First-principles data

Within r2SCAN with HSE06 band edges, AlAs (001) covered by Ho (remark: this method failed a lab check: a barrier's change between two contacts on one III–V crystal; this method failed a lab check: a barrier's change between two nitrides or other such compounds on Si or Ge; 4f levels left out) is found to have an electron barrier of 0.44 eV and a hole barrier of 1.56 eV.
Within r2SCAN+rVV10 with HSE06 band edges, monolayer GaSe on Tl(10-10) (remark: this method failed a lab check: a barrier's change between two contacts, against spectra) is found to have an electron barrier of 0.519 eV and a hole barrier of 2.469 eV.